trigonal PdBiSbO6 [P312] by r2SCAN + spin-orbit coupling (remark: The undoped crystal's own electrons and holes change the coefficient by 10 μV/K or more up to 10¹⁹ per cm³ at 900 K, and the second set's often at heavier doping and lower temperature too. Those values hang on the gap, and on giving electrons and holes the same relaxation time. r2SCAN usually makes a gap too narrow. HSE06 gives these bands a gap of 1.62 eV) => undoped Seebeck coefficient with scattering by density of states (600 K) -780 μV/K, undoped Seebeck coefficient with scattering by density of states (900 K) -523 μV/K
Ag2Si2O5 [Pbcn] by r2SCAN + spin-orbit coupling => undoped Seebeck coefficient with scattering by density of states (900 K) -913 μV/K
FeOCl-type TiNI by HSE06 + spin-orbit coupling => undoped Seebeck coefficient with scattering by density of states (300 K) 428 μV/K, undoped Seebeck coefficient with scattering by density of states (600 K) 129 μV/K, undoped Seebeck coefficient with scattering by density of states (900 K) 10 μV/K
orthorhombic Ba5As2O2 [Ima2] by HSE06 + spin-orbit coupling => undoped Seebeck coefficient with scattering by density of states (900 K) -914 μV/K
rhombohedral CuAsO3 [R-3] by HSE06 + spin-orbit coupling => undoped Seebeck coefficient with scattering by density of states (600 K) -555 μV/K, undoped Seebeck coefficient with scattering by density of states (900 K) -336 μV/K
Ag2BiScS4 [P2/m] by HSE06 + spin-orbit coupling => undoped Seebeck coefficient with scattering by density of states (600 K) 591 μV/K, undoped Seebeck coefficient with scattering by density of states (900 K) 402 μV/K
zinc-blende InP [F-43m] by r2SCAN + spin-orbit coupling => undoped Seebeck coefficient with scattering by density of states (600 K) -864 μV/K, undoped Seebeck coefficient with scattering by density of states (900 K) -563 μV/K
K2S3 [Cmc21] by r2SCAN + spin-orbit coupling => undoped Seebeck coefficient with scattering by density of states (900 K) -908 μV/K